DFT results

| formula | symmetry | method | calculated least direct gap [eV] |
|---|---|---|---|
| SiHCl | No. 62 | hybrid DFT (HSE06) | 3.36 |